Computed values

compound & space group & functional & result \\
\hline
Pb₂ZnBeP₂As₂ & P1, no. 1 & optB86b-vdW & density of states within about 0.4 eV of the Fermi level 0.090 states/eV per atom \\
GaPtLaN & P4/nmm, no. 129 & r²SCAN & volume 17.6 Å³ per atom \\